DFT results

DFT-r2SCAN predicts that ScZnGe2 (I4/mmm) has a per-atom electron population of the occupied Ge(4p) states of 3.0 and a normalized first moment of the occupied Ge 4p projected density of states about EF of -3.21 eV.

r2SCAN+rVV10 predicts that C26H32N2NiO2S4 (No. 2) has a magnitude of CQ(Ni) of 65.2 MHz, a highest pure quadrupole resonance frequency of nickel of 32.8 MHz, an EFG tensor eigenvalue Vzz for O of 14.5 ×10²¹ V/m², an asymmetry parameter of the electric field gradient at O of 0.28, a magnitude of CQ(O) of 8.96 MHz and a highest pure quadrupole resonance frequency of oxygen of 2.65 MHz.

DFT-r2SCAN predicts that Zr2HfMgN4 (No. 10) has a Drude plasma frequency of 5.67 eV, a root mean square (RMS) electron velocity on the Fermi surface of 7.98 ×10⁵ m/s, a ρ0 × λ of 12.8 ×10⁻¹⁶ Ω m², a smallest intraband plasma frequency of 5.12 eV, a Drude plasma energy (maximum over directions) of 5.99 eV and a ρ × λ (best axis) of 11.8 ×10⁻¹⁶ Ω m².

DFT-r2SCAN gives Ag9Ga2Sn (P4/mmm) a cell volume per atom of 17.6 Å³/atom.